Calculated properties

With r²SCAN+U, we obtain for Mn3TeO6 in R-3 an average Mn vibrational frequency ωav of 190 1/cm, an average Te vibrational frequency ωav of 257 1/cm and an average O vibrational frequency ωav of 428 1/cm.
With r2SCAN, we obtain for Ag2As2O7 in Fd-3m a phonon band center of 361 1/cm, a first-moment Debye temperature of 692 K, a largest phonon band gap of 0 1/cm, a zero-point energy correction of 67.1 meV atom⁻¹ and a constant-volume specific heat (Cv, 298 K) of 0.438 J g⁻¹ K⁻¹.
Calculations on BiTeSe in C2/m with r²SCAN+rVV10 yield an average Bi vibrational frequency ωav of 71 1/cm, an average Te vibrational frequency ωav of 98 1/cm and an average Se vibrational frequency ωav of 124 1/cm.
Calculations on β-K2SO4-type Cs2ZnCl4 with r²SCAN+rVV10 yield an average Cs vibrational frequency ωav of 53 1/cm, an average Zn vibrational frequency ωav of 159 1/cm and an average Cl vibrational frequency ωav of 144 1/cm.
With r²SCAN+rVV10, we obtain for Mg2Cd3Se5 in I-4m2 an average Mg vibrational frequency ωav of 249 1/cm, an average Cd vibrational frequency ωav of 100 1/cm and an average Se vibrational frequency ωav of 143 1/cm.
With r2SCAN, we obtain for the gadolinium rhenium silicide GdRe4Si2 in Pnnm an average Gd vibrational frequency ωav of 118 1/cm, an average Re vibrational frequency ωav of 155 1/cm and an average Si vibrational frequency ωav of 366 1/cm.
Calculations on YCrOTe2 in C2/m with r2SCAN yield an average Y vibrational frequency ωav of 143 1/cm, an average Cr vibrational frequency ωav of 199 1/cm, an average O vibrational frequency ωav of 386 1/cm and an average Te vibrational frequency ωav of 105 1/cm.
Calculations on ordered Ta1.8Nb0.2O5 in I-4 with r2SCAN yield an average Ta vibrational frequency ωav of 188 1/cm, an average Nb vibrational frequency ωav of 273 1/cm and an average O vibrational frequency ωav of 442 1/cm.
Calculations on the copper mercury gallium sulfide CuHg2GaS4 in I-4 with r2SCAN yield a phonon band center of 179 1/cm, a first-moment Debye temperature of 343 K, a largest phonon band gap of 57 1/cm, a zero-point energy correction of 33.3 meV atom⁻¹ and a constant-volume specific heat (Cv, 298 K) of 0.278 J g⁻¹ K⁻¹.
With r²SCAN+rVV10, we obtain for the strontium copper indium telluride SrCuInTe3 in P21/m a phonon band center of 100 1/cm, a first-moment Debye temperature of 191 K, a largest phonon band gap of 7 1/cm, a zero-point energy correction of 18.6 meV atom⁻¹ and a constant-volume specific heat (Cv, 298 K) of 0.226 J g⁻¹ K⁻¹.
Calculations on CuPt-ordered InGaAs2 in R3m with r²SCAN+rVV10 yield an average In vibrational frequency ωav of 129 1/cm, an average Ga vibrational frequency ωav of 165 1/cm and an average As vibrational frequency ωav of 178 1/cm.
Calculations on C12H16N6Zn in Fddd with r²SCAN+rVV10 yield an average Zn vibrational frequency ωav of 180 1/cm, an average C vibrational frequency ωav of 834 1/cm, an average N vibrational frequency ωav of 610 1/cm and an average H vibrational frequency ωav of 1658 1/cm.